Simulation summary

HfSnPtSe3S3 (P1) | r²SCAN (remark: doubtful: it includes the strain energy of another functional's geometry) | energy of mixing from HfSnPtS6 and HfSnPtSe6 in the P312 structure: -0.568 meV/atom
HfSnPtSe5S (P1) | r²SCAN (remark: doubtful: it includes the strain energy of another functional's geometry) | energy of mixing from HfSnPtS6 and HfSnPtSe6 in the P312 structure: -3.208 meV/atom